First-principles data

According to optB88-vdW//r2SCAN+rVV10, the reaction Ru(chd)(CO)3 → Ru(chd)(CO)3* (between the inhibitors; Ru(chd)(CO)3 = tricarbonyl(1,3-cyclohexadiene)ruthenium) at a full inhibitor layer of ethanol (bound by EtOH → C2H5O* + ½ H2; 5.7 per nm²), less one molecule per cell, on clean (0001) surface of ruthenium (slab cell with a surface area of 1.57 nm²) (remark: not checked against measurements; other bonds change too) has a reaction energy with the products still adsorbed, referenced to the separated reactants of -2.19 eV.
At the PBE0-D3(BJ)/SMD//B3LYP-D4 level, the H₂SO₄-assisted Si-O hydrolysis step in aqueous etching of SiO₂ (modeled by the Si(OH)F₂-OSiH₃ cluster) (reactants plus 3 explicit H2O, preformed etchant complex conc. 1 M, associative mechanism) (remark: this method missed its lab check) shows a relative Gibbs energy of the post-reaction complex (25 °C, separated reactants as zero) of 29.3 kJ mol⁻¹.
According to RPBE//rev-vdW-DF2, the reaction Si2* → 2 Si* on Mo(321) (remark: not checked against measurements; an adsorbate's atoms are at most weakly bonded to each other) has an energy of reaction with all species adsorbed separately of -0.13 eV.
At the r2SCAN level, a Ga atom (bonded to 4 O at 1.84 to 1.95 Å) in amorphous-phase InGaZnO₄ (quenched, defect-free, sample ID 1) (remark: such values missed their lab check; a learned potential made the glass) shows a NQCC C_Q for Ga-71 of 18.9 MHz and a ηQ of 0.65.
According to HSE06 on r2SCAN geometries, an O atom (bonded to 2 In and 1 Zn at 1.90 to 2.11 Å) in amorphous In-Ga-Zn oxide (In:Ga:Zn = 1:3:6) (defect-free, quenched sample 3) (remark: such values missed their lab check; a learned potential made the glass) has a ¹⁷O NMR quadrupolar coupling parameter C_Q of 6.29 MHz.
At the optB88-vdW//r2SCAN+rVV10 level, HfCl4 adsorbed on a full inhibitor layer of trimethoxy(phenyl)silane (bound by SiPh(OMe)3 → SiC9H13O3* + ½ H2; 1.3 per nm²) on clean (110) surface of tungsten (slab cell with a surface area of 1.48 nm²) (remark: not checked against measurements; the inhibitors move aside, over an unknown barrier) shows an adsorption energy for molecular (undissociated) adsorption, negative if favorable of -1.44 eV.
At the HSE06 on r2SCAN+rVV10 geometries level, HfO₂ in the tetragonal P42/nmc phase with 12.5% lanthanum and 6.25% molybdenum substitution on the cation sublattice (stress-free, Hf₂₆La₄Mo₂O₆₄ SQS supercell, one configuration) (remark: not checked against measurements; the tetragonal cell is distorted, and is tetragonal only on average) shows a calculated VBM–CBM gap (counting any defect levels) of 3.6 eV.
At the r2SCAN level, Si on Hf's site next to interstitial O in monoclinic HfO2 (P21/c) (charge 0, at a 4-fold site of O, C1 symmetry, local vibrational mode: the highest of 2, mainly a stretch of O-O) (remark: its lab check passed, but had no case like this) shows a harmonic frequency of 981 cm^-1, a harmonic LVM frequency with the defect's ¹⁶O replaced by ¹⁸O of 956 cm^-1 and an ω_harm (¹⁶O → ¹⁸O at an O 1.44 Å from the defect O) of 952 cm^-1.
According to r2SCAN+rVV10, the band of the symmetric Si-C stretch of CH3 bonded to Si (mixed with the Si-N stretch of N bonded to two C and Si; one mode per cell) at the reacting site after the step N-H* + SiMe2(NMe2)2 → N-SiMe2(NMe2)* + HNMe2 on β-Si3N4(0001) with 6.0 NH2 and 6.0 NH per nm² (1.5 nm² cell) (remark: the product may have lower forms) has a mean bond distance of the stretching bonds of 1.870 Å, a Cartesian IFC between the bonded atoms in the bond direction of 14.4 eV/Å² and a band composition (share of the assigned motion) of 24 %.
At the PBEsol on r2SCAN geometries level, Bi on Rh's site at the coherent twin boundary on (111) in elemental rhodium (Rh) (Fm3̄m) (remark: not checked against measurements) shows a segregation energy at the site closest to the fault plane (negative = bound) of -0.037 eV and an E_seg at the most stable site near the fault, negative for binding of -0.042 eV.
At the r2SCAN level, Al (Fm-3m) (in biaxial tension in (100), equal strains in the plane, free along its normal) shows an average in-plane true stress at 9.5% biaxial strain of 7.39 GPa and an average in-plane true stress at 10% biaxial strain of 6.83 GPa.
At the rev-vdW-DF2 level, atomic Cl adsorbed on Al-terminated θ-CuAl2(001) (remark: this method missed its lab check on binding energies) shows a Gibbs adsorption energy within the harmonic approximation at 200 °C and 10 Pa of -2.95 eV, a Gibbs adsorption energy within the harmonic approximation at 300 °C and 10 Pa of -2.75 eV and a Gibbs adsorption energy within the harmonic approximation at 400 °C and 10 Pa of -2.56 eV.
At the r2SCAN level, copper (Cu) (Fm3̄m) (sheared along [001] on (110), cell otherwise free to relax) shows a strain normal to the shear plane at 1.4% shear strain of 0.0 %, a strain normal to the shear plane at 3.5% shear strain of 0.0 %, a strain normal to the shear plane at 7% shear strain of -0.1 %, a strain normal to the shear plane at 10.5% shear strain of -0.2 %, a strain normal to the shear plane at 14% shear strain of -0.4 % and a strain normal to the shear plane at 17.5% shear strain of -0.7 %.
At the r2SCAN + T-matrix and Boltzmann transport level, Mo on C's site in 4H-SiC (P63mc) (4H polytype, hexagonal (h) C site, neutral, Mo relaxed off the site, like an interstitial beside a vacancy, 1e20 defects/cm³, averaged over directions) (remark: this method missed its lab check) shows a κL at 200 K of 220 W/(m·K), a κL at 400 K of 103 W/(m·K) and a κL at 600 K of 72.8 W/(m·K).
According to binary-encounter-Bethe (BEB) theory on Hartree-Fock orbitals with an ωB97M-V threshold, gaseous NbO2Cl (name: chlorodioxoniobium) (remark: not checked against measurements; Hartree-Fock's electronic state may differ from DFT's) has a total electron-impact ionization cross section Q_ion(12 eV) of 0.148 Å², a total electron-impact ionization cross section Q_ion(15 eV) of 0.965 Å², a total electron-impact ionization cross section Q_ion(20 eV) of 3.16 Å², a total electron-impact ionization cross section Q_ion(30 eV) of 6.16 Å², a total electron-impact ionization cross section Q_ion(50 eV) of 8.80 Å² and a total electron-impact ionization cross section Q_ion(70 eV) of 9.61 Å².
According to harmonic transition-state theory on optB88-vdW//rev-vdW-DF2, the reaction SiH3SiH2* → SiH3* + SiH2* on Si-terminated C49-TiSi2(021) (axes a < c < b) (remark: the same calculation in rev-vdW-DF2 missed its lab check on barriers) has a log₁₀ of the forward rate constant kf (s⁻¹) at 200 °C of 7.0, a log₁₀ of the forward rate constant kf (s⁻¹) at 300 °C of 8.1, a log₁₀ of the forward rate constant kf (s⁻¹) at 400 °C of 8.8 and a log10 of the backward rate constant in site⁻¹ s⁻¹ at 300 °C and unit coverages of 4.0.